- CaRe2O8 (P213): DFT (r2SCAN) formation energy -2.16 eV/atom
- Ra2GeO4(1 0 1) surface (Pnma): DFT (r2SCAN) specific surface energy 0.71 J m-2
- VSi2N4 (P63/mmc): r2SCAN+rVV10 (remark: the magnetic order is undecided) net magnetic moment μ 0.14 μB/atom
- SnTaS3 (Pnma): DFT (r2SCAN) Fermi velocity (RMS average) 3.27 10⁵ m/s, a-axis plasma energy ħω_p 0.81 eV, ωp (E ∥ b) 3.54 eV, plasma frequency along the c axis 1.11 eV
- TmS2 (P4/nmm): r2SCAN+rVV10 density 6.91 g/cc, energy above the convex hull of competing phases 71 meV per atom, electronic density of states at the Fermi level N(EF) 0.12 per eV per atom
- In7AlSb8 (F-43m): r2SCAN+rVV10 shear modulus G 23 GPa, elastic modulus (E) 60 GPa
- SnGeS2 (P21): HSE06, on the structure from r2SCAN+rVV10, of the electrons alone, at long wavelengths HSE06-calculated refractive-index anisotropy Δn 0.091, n_HSE06 2.993
- Ge3Te2Se (Pnma): hybrid DFT (HSE06) theoretical lowest direct bandgap 0.61 eV